First-principles data

RPBE//rev-vdW-DF2 run on an adlayer of N(CH3)2 on Ni-terminated δ-Ni2Si(100) (axes b < a < c), 1.05 nm² cell (remark: not checked against measurements; the surface itself rearranges; a forced packing, past saturation) finished: average formation energy per adsorbate at a coverage of 7.6 nm⁻², relative to gas-phase CH4, NH3 and H2 = 4.14 eV
r2SCAN+rVV10 run on initially clean Ir(111) after adsorption of 15.7 S atoms per nm², surface area of 0.76 nm² per cell (remark: a rebuilt layer, which a real surface needn't reach) finished: mean Bader charge on the unmodified surface, lifted Ir bonded to 4 added S = -0.07 e, post-modification mean Bader charge, lifted surface Ir bonded to 4 added S = 0.39 e, average length of the intact Ir–Ir back bonds before surface modification, for a lifted surface Ir that binds 4 added S = 2.710 Å, post-modification mean bond distance of intact back bonds to Ir for lifted surface Ir coordinated by 4 added S = 2.763 Å
DFT-r2SCAN run on zb-ZnO:Sc with Sc on 4.17% of cation sites and compensating cation vacancies on 2.08%, fully relaxed, single Zn45Sc2O48 SQS finished: lattice parameter a = 4.565 Å
LAK on r2SCAN geometries run on 1.56 at.% As-substituted Si (Fd-3m, impurity density 7.7×10²⁰ cm⁻³), without spin-orbit coupling, periodic arrangement of neutral dopant atoms, undoped bulk r2SCAN cell dimensions (remark: not checked against measurements) finished: energy shift of the top of the valence band on doping, with the cores of the host atoms lined up = -0.054 eV, unfolded weight at the valence band edge Ev = 99 %, As character of the VBM = 1.5 %, doping-induced conduction band edge shift (aligned at the host cores) = -0.070 eV, Bloch character retained by the conduction band edge = 93 %, As contribution to the conduction band minimum = 4.5 %
HSE06 ΔSCF on r2SCAN+rVV10 geometries run on amorphous SiO2 surface with OH at an areal density of 4.1 nm⁻², surface O atom (bonded to Si, and to Si of the adsorbate; 0.4 Å below the adsorbate-free surface's top heavy atom) beside the adsorbed product of the step O-H* + SiMe3(OMe) → O-SiMe2(OMe)* + CH4, θ = 0.69 nm⁻² (remark: its lab check passed, but had no case like this; one small patch, and a learned potential made the glass; the surface is metastable, as it has a lower form; the product may have lower forms) finished: binding energy Eb of the oxygen 1s level with respect to the vacuum level of the surface without adsorbates (calibrated to one measured line) = 537.80 eV, O 1s chemical shift referenced to the substrate's own O 1s line = -0.37 eV
DFT-r2SCAN run on amorphous InGaZnO4 of low density (4.75 g/cm³), In atom (neighbours O at 2.01, 2.07, 2.14, 2.16 and 2.36 Å; nearest metal Ga at 3.29 Å; 4.99 Å from the defect) at an O vacancy (charge +1; the missing O was bonded to 1 In and 2 Ga; nearest metals Ga at 1.9 Å, In at 2.2 Å, Ga at 2.6 Å, Zn at 3.2 Å and Zn at 3.3 Å) (remark: a learned potential made the glass; this form is never the stable one in HSE06) finished: spin-up minus spin-down s-electron count in the atomic PAW sphere = 0.006 electrons, spin-up minus spin-down p occupancy of the atom's PAW sphere = 0.003 electrons, d-projected spin population within the atomic PAW sphere = 0.001 electrons
DFT (LDA) run on vacancy-compensated Sc-doped Pca2₁ HfO2, Sc on 6.25% of cation sites and vacancies on 1.56% of O sites, (111) thin film under +1% biaxial strain, one quasirandom Hf30Sc2O63 supercell (remark: not checked against measurements) finished: mean static dielectric constant at fixed strain = 21.9, out-of-plane static dielectric constant at fixed strain = 21.1, average ion-clamped dielectric constant ε∞ = 5.11, static dielectric constant for E ∥ a (long axis), clamped cell = 19.5, static dielectric tensor component ε22 at constant strain = 23.7, polar-axis (c) static dielectric constant, strain-clamped = 22.6
RPBE//rev-vdW-DF2 run on HBr(ads) → Br(ads) + H(ads) on Mo(110) with 3.6 Br atoms per nm² preadsorbed, in-plane cell area 1.12 nm² (remark: not checked against measurements) finished: energy of reaction with all species adsorbed separately = -2.25 eV
rev-vdW-DF2 run on Al(CH3)3F* → Al(CH3)3* + F* on Rh(111) (remark: this method puts whole depositions too far uphill; a bond is so stretched that an adsorbate may be little more than its pieces; a pose with a barely broken bond is lower) finished: energy of reaction with all species adsorbed separately = 0.13 eV
transition-state theory on r2SCAN+rVV10 run on bare Ru(0001), reaction MoCl5 → MoCl4* + Cl* at a full inhibitor layer of butylphosphonic acid (bound by BuPO3H2 → PC4H10O3* + ½ H2; 5.7 per nm²), less one molecule per cell,, 1.57 nm² cell, gas at 10 Pa (remark: not checked against measurements; each molecule is taken to wait as the bound ion; from a constrained structure, not a true saddle; includes a rearrangement of the surface; other bonds change too; the adsorbed precursor is ionized, so this holds only at about one per cell; the inhibitors move aside, over an unknown barrier; the reference layer relaxed to a lower form; the top may be a constrained point on the way into the layer; with estimated vibrations) finished: base-10 logarithm of the per-site net rate in s⁻¹ at 250 °C, assuming no competing reactions = -6.2, base-10 logarithm of the per-site net rate in s⁻¹ at 400 °C, assuming no competing reactions = -2.1, base-10 logarithm of the per-site net rate in s⁻¹ at 550 °C, assuming no competing reactions = -0.5
a collision-limit estimate on CCSD(T)//PBE0-D3(BJ) with Lindemann falloff run on gas-phase reaction Ru(MeCp)2 → Ru(MeCp) + MeCp (remark: not checked against measurements) finished: log k upper limit (base 10, k in s⁻¹) at 300 °C and 100 Pa N2 = -33.2
r2SCAN on r2SCAN+rVV10 geometries run on Si32P4O74 supercell representing PSG with Si/P = 8, reaction P=O + H2O → P(OH)-OH of one molecule with one P=O bond, at one 1.46 Å bond picked as typical, with the attacked P bonded to 4 O, and the double bond's O to 1 P (remark: barely checked against measurements; the glass is a bond-switching model; probably about 0.2 eV too low, to judge by coupled cluster on molecules) finished: ETS (vs. free gas + empty glass) = 1.21 eV, ΔE‡ relative to the molecule's lowest minimum beside the bond = 1.64 eV